DFT results

Compound  Case  Method  Remark  Energy change on dissociation at 0 K [eV]
gas-phase dissociation AlMe(NEtMe)⁻ → AlMe + NEtMe⁻  -  ωB97M-V//ωB97X-D3(BJ)  not checked against measurements  2.70
the gas-phase dissociation Mg(OAc)2⁻ → Mg(OAc) + OAc⁻  -  ωB97M-V//ωB97X-D3(BJ)  not checked against measurements; the ion is at best metastable  2.20
bond cleavage in isolated (SiF3)2O⁻ giving SiF3O + SiF3⁻  parent molecule: hexafluorodisiloxane  ωB97M-V//ωB97X-D3(BJ)  not checked against measurements; the ion is at best metastable  3.83
gas-phase reaction MoO2(NH2)2⁻ → MoO2(NH2)⁻ + NH2  -  ωB97M-V//ωB97X-D3(BJ)  not checked against measurements  3.20
gas-phase reaction Nb(O)H⁻ → NbO + H⁻  -  ωB97M-V//ωB97X-D3(BJ)  not checked against measurements; a ground state's spin is unsure  3.09
gas-phase dissociation SiI(NMe2)2⁺ → Si(NMe2)2 + I⁺  -  ωB97M-V//ωB97X-D3(BJ)  not checked against measurements  5.97
gas-phase fragmentation [SiCl(NH2)2]⁺ → [SiCl(NH2)]⁺ + NH2  -  ωB97M-V//ωB97X-D3(BJ)  not checked against measurements  5.33
dissociation of Sc(OH)⁺ into Sc⁺ and OH in the gas phase  -  ωB97M-V//ωB97X-D3(BJ)  not checked against measurements; unsure, as CCSD(T) disagrees  5.14